1. oxygen-vacancy–hydrogen complex near the interface of an amorphous Al2O3 film on amorphous InGa3Zn2O8, 0.4 Å into the amorphous Al2O3 from interface 2: HISS (remark: one site in one model; shallow levels aren't counted; the passivant doesn't stay bonded at the defect; includes a wider rearrangement of the stack) stable charge state at the a-InGa3Zn2O8 VBM 3 e, q(E_F = E_CBM), a-InGa3Zn2O8 1 e